Calculated properties

formula & symmetry & method & average DOS within approximately ±0.4 eV of the Fermi level [states/eV per atom] \\
\hline
Ba2Pd4AuSn3 & P-4m2 & optB86b-vdW & 0.542 \\
Hf3TaS2Te3Se3 & Pm & LDA & 0.383 \\